PET-MAD-S 1.6 (machine-learned potential) gives In4AlGa5As8Bi2 (space group C2) (+1.5% shear strain between [010] and [100]) a strain energy per atom of 0.704 meV/atom and a shearing stress of 0.580 GPa.